[PBE] NaYTe2 in R-3m: mean atomic volume = 32.1 Å3/atom
[r2SCAN fit to orders, mean field] MnPO4 in C2/c: mean-field estimate of the Curie point from J_ij fitted to spin-configuration energies = 34 K
[r2SCAN] GdCo2Be3 in P6/mmm: ΔH_f = -0.09 eV per atom
[r2SCAN] ScTiNi2C4 in P4mm: ΔH_f = -0.28 eV per atom
[r2SCAN] ThNiAsN in P4/nmm: ρ = 9.16 g/cc, energy above the lowest-energy combination of other phases = -113 meV atom⁻¹, cohesive energy of the solid = 5.86 eV per atom, D(E_F) = 0.38 per eV per atom
[r2SCAN] YbLu2ScO6 in R3: ρ = 8.41 g/cc, energy above the lowest-energy combination of other phases = 53 meV atom⁻¹, cohesive energy of the solid = 6.88 eV per atom
[r2SCAN] LaC9 in P-3m1: ΔH_f = -0.09 eV per atom
[optB86b-vdW] BaPbAu4S4 in C2: mean atomic volume = 25.5 Å3/atom